Computed values

| Compound | Space group | System | Method | Electronic density of states near the Fermi level (within about 0.2 eV) [states/eV per atom] |
|---|---|---|---|---|
| rhombohedral VTiCN (11$\bar{2}$0) | No. 160 | 8.8 Å film | LDA | 0.422 |